DFT results

DFT-HSE06 gives interstitial H in amorphous In-Mg oxide (In:Mg = 5:1) (145-atom sample no. 6) (remark: a learned potential made the glass; the activation energy is too high, to judge by measurements on In-Ga-Zn oxides) a percolation threshold energy for long-range hopping above the most stable site, charge state +1 of 1.53 eV. DFT-HSE06 predicts that an O vacancy in amorphous In-Ga-Zn oxide (In:Ga:Zn = 2:1:1) (171-atom sample no. 2) (remark: a learned potential made the glass; not checked against measurements; corrected for the glass's own relaxation) has a percolation threshold energy for long-range hopping above the most stable site, charge state +2 of 1.29 eV. HISS gives oxygen vacancy (V_O) in amorphous indium zinc oxide with In:Zn = 1:1 (structure 6, 162 atoms per cell) (remark: a learned potential made the glass; not checked against measurements) a percolation threshold energy for long-range hopping above the most stable site, charge state +2 of 1.48 eV. HISS gives H interstitial in amorphous In-Sn-O (In:Sn = 9:1) (structure 3, 153 atoms per cell) (remark: a learned potential made the glass; the activation energy is too high, to judge by measurements on In-Ga-Zn oxides) a percolation threshold energy for long-range hopping above the most stable site, charge state +1 of 1.34 eV. DFT-r2SCAN predicts that interstitial H in amorphous In-Ga-Sn-Zn oxide (In:Ga:Sn:Zn = 2:1:1:2) (structure 4, 145 atoms per cell) (remark: a learned potential made the glass; the activation energy is too high, to judge by measurements on In-Ga-Zn oxides) has a percolation threshold energy for long-range hopping above the most stable site, charge state +1 of 1.29 eV.